Simulation summary

Crystal & Case & Theory & Remark & Calculated band gap [eV] \\
\hline
LaAlO$_3$ crystallized in a perovskite lattice & epitaxial (111) film, 0% in-plane biaxial strain, C2/c symmetry & DD-PBE0 on r²SCAN+rVV10 geometries & not checked against measurements; its symmetry isn't settled & 5.53 \\